Calculated properties

Compound	Symmetry	System	Theory	Calculated E$_{opt}$ (lowest bright exciton, QP gap from G0W0) [eV]
Sr$_{4}$AlNbO$_{8}$ (strontium aluminum niobium oxide)	P2$_{1}$/c, No. 14	-	the Bethe-Salpeter equation (on r2SCAN's bands, from G0W0's gap)	4.93
CaMg(O$_{2}$)$_{2}$	P2$_{1}$/c, No. 14	gap: G0W0	the Bethe-Salpeter equation (on r2SCAN's bands, from G0W0's gap)	6.26
Ag(C$_{3}$H$_{4}$N$_{2}$)$_{2}$(BF$_{4}$)	P-1, No. 2	-	the Bethe-Salpeter equation (on r2SCAN's bands, from G0W0's gap)	4.91
(BF$_{3}$)(SeOF$_{2}$)(CF$_{4}$)$_{2}$	P1, No. 1	gap: G0W0	the Bethe-Salpeter equation (on r2SCAN's bands, from G0W0's gap)	7.23